HSE06 predicts that Pd2CuSn4 [#166] has a cell volume per atom of 20.8 Å3/atom.

HISS+SOC predicts that NiSn2 [#58] (remark: doubtful: it relaxed to a cell whose proportions differ from the given one's by over 8%) has a cell volume per atom of 20.1 Å3/atom.